Simulation summary

r2SCAN+rVV10 predicts that SiSn (I-4m2) has a volume of 21.4 Å³ per atom.
CHGNet 0.3.0 (machine-learned potential) predicts that Y2Fe2O3S3 (P-4m2) has a volume of 17.0 Å³ per atom.